Computed values

[PBE] ordered AlAs₀.₅Sb₀.₅ in Cm: average DOS within approximately ±0.2 eV of the Fermi level = 0.357 states/eV per atom
[optB88-vdW] MnSi in Pm3̄m: average DOS within approximately ±0.2 eV of the Fermi level = 0.971 states/eV per atom, ⟨v_F⟩ = 3.992 10⁵ m/s
[PBEsol] RuNb₂N₃ in I4/mmm: average DOS within approximately ±0.2 eV of the Fermi level = 0.501 states/eV per atom
[r²SCAN] NbN in Fm3̄m: average DOS within approximately ±0.2 eV of the Fermi level = 0.432 states/eV per atom, ⟨v_F⟩ = 8.993 10⁵ m/s
[PBE] InPb₄Te₅ in I4/mmm (remark: doubtful: the k-mesh, or the interpolation on it, may be too coarse): average DOS within approximately ±0.2 eV of the Fermi level = 0.165 states/eV per atom
[LDA] NiMn in R3̄m, +3% biaxial strain in the (0001) plane: average DOS within approximately ±0.2 eV of the Fermi level = 1.733 states/eV per atom, ⟨v_F⟩ = 2.731 10⁵ m/s, strain energy per atom = 33.90 meV atom⁻¹, mean in-plane normal stress in the tension-positive convention = 16.91 GPa
[SCAN] cubic perovskite SrCoO₃ in Pm3̄m, -2.4% biaxial strain in the (001) plane, other dimensions held: average DOS within approximately ±0.2 eV of the Fermi level = 0.600 states/eV per atom, spin polarisation in the vicinity of the Fermi level = -71.93 %, largest local spin magnetic moment μ_spin = 2.121 Bohr magnetons [expt.: unstrained SrCoO3 (cubic perovskite, Pm-3m): ordered moment 2.1 μB (polycrystal, for Co, electrochemical synthesis)]
[vdW-DF-cx] WVS3Se in P3m1: average DOS within approximately ±0.2 eV of the Fermi level = 0.323 states/eV per atom, spin polarisation in the vicinity of the Fermi level = -23.52 %, largest local spin magnetic moment μ_spin = 0.681 Bohr magnetons
[PBE] CsZr₂P₂ in I4/mmm: average DOS within approximately ±0.2 eV of the Fermi level = 0.512 states/eV per atom
[PBE] CdCoO₂ in P4/mmm (remark: not the ground state): average DOS within approximately ±0.2 eV of the Fermi level = 0.998 states/eV per atom, ⟨v_F⟩ = 1.103 10⁵ m/s, spin polarisation in the vicinity of the Fermi level = -96.92 %, largest local spin magnetic moment μ_spin = 2.600 Bohr magnetons
[r²SCAN] rock-salt NbC, -4.5% biaxial strain in the (111) plane: average DOS within approximately ±0.2 eV of the Fermi level = 0.336 states/eV per atom, ⟨v_F⟩ = 8.662 10⁵ m/s, strain energy per atom = 94.96 meV atom⁻¹, mean in-plane normal stress in the tension-positive convention = -31.84 GPa
[PBEsol] Ni₄Pt₂Si₃ in Amm2, +0.5% uniaxial strain along [010]: average DOS within approximately ±0.2 eV of the Fermi level = 0.247 states/eV per atom
[PBEsol] LiCaGa in P-6m2, on the lattice of LiCaSn (remark: doubtful): average DOS within approximately ±0.2 eV of the Fermi level = 0.834 states/eV per atom
[LDA] TiP-type ZrAs: average DOS within approximately ±0.2 eV of the Fermi level = 0.303 states/eV per atom
[PBEsol] TaNbN2 in P-6m2, on the lattice of TaVN2: average DOS within approximately ±0.2 eV of the Fermi level = 0.098 states/eV per atom
[PBE] RuCo₂NiSi₄ in R3̄m, -2.4% uniaxial strain along [11-20]: average DOS within approximately ±0.2 eV of the Fermi level = 0.390 states/eV per atom, strain energy per atom = 3.402 meV atom⁻¹, σ (uniaxial, tension positive) = -3.921 GPa
[PBEsol] BaPbSn₂Se₆ in P4/mmm: average DOS within approximately ±0.2 eV of the Fermi level = 0.413 states/eV per atom
[r²SCAN] CrFeGe in P6̄2m: average DOS within approximately ±0.2 eV of the Fermi level = 1.109 states/eV per atom, spin polarisation in the vicinity of the Fermi level = -16.03 %, largest local spin magnetic moment μ_spin = 2.564 Bohr magnetons
[optB86b-vdW] ZrRuN₂ in P3̄m1: average DOS within approximately ±0.2 eV of the Fermi level = 0.702 states/eV per atom
[r2SCAN+D3(BJ)] ordered Sn₀.₅Ge₀.₅ in P6₃/mmc: average DOS within approximately ±0.2 eV of the Fermi level = 0.484 states/eV per atom, ⟨v_F⟩ = 10.46 10⁵ m/s
[LDA] ordered GaP₀.₅Sb₀.₅ in R3m, -2% biaxial strain in the (0001) plane: average DOS within approximately ±0.2 eV of the Fermi level = 0.045 states/eV per atom, strain energy per atom = 9.273 meV atom⁻¹, mean in-plane normal stress in the tension-positive convention = -3.253 GPa
[PBE+rVV10L] Ga₂Pb in Fd3̄m: average DOS within approximately ±0.2 eV of the Fermi level = 0.443 states/eV per atom
[r²SCAN] ReSSe in P6₃mc: average DOS within approximately ±0.2 eV of the Fermi level = 0.733 states/eV per atom
[PBE] Sc₂Pd₃Al₃ in P4̄m2, +1.5% biaxial strain in the (001) plane: average DOS within approximately ±0.2 eV of the Fermi level = 0.769 states/eV per atom
[PBEsol] rutile WO2 in P42/mnm: average DOS within approximately ±0.2 eV of the Fermi level = 0.297 states/eV per atom
[rSCAN] Ta2AsP in Imm2, -3% biaxial strain in the (001) plane, other dimensions held: average DOS within approximately ±0.2 eV of the Fermi level = 0.113 states/eV per atom, strain energy per atom = 51.54 meV atom⁻¹, mean in-plane normal stress in the tension-positive convention = -17.60 GPa
[PBEsol] Fe₂CoNiB₄ in Pm: average DOS within approximately ±0.2 eV of the Fermi level = 0.495 states/eV per atom, spin polarisation in the vicinity of the Fermi level = -55.56 %, largest local spin magnetic moment μ_spin = 0.676 Bohr magnetons
[PW91] VN in Fm3̄m: average DOS within approximately ±0.2 eV of the Fermi level = 0.832 states/eV per atom, ⟨v_F⟩ = 4.429 10⁵ m/s
[r²SCAN] Zr₅C₂N₃ in C2/m: average DOS within approximately ±0.2 eV of the Fermi level = 0.266 states/eV per atom
[PBE+D3(BJ)] CdIn₂GeO₆ in P6̄m2, on the lattice of CdIn2SiO6: average DOS within approximately ±0.2 eV of the Fermi level = 0.089 states/eV per atom
[PBE] ZrNb₇ in P2/m, -1.5% biaxial strain in the (100) plane: average DOS within approximately ±0.2 eV of the Fermi level = 1.493 states/eV per atom
[r²SCAN] NbSe₂, 2D sheet, +2.4% biaxial strain in its plane: average DOS within approximately ±0.2 eV of the Fermi level = 0.974 states/eV per atom, strain energy per atom = 14.40 meV atom⁻¹, average in-plane stress (tensile positive) = 2.814 N/m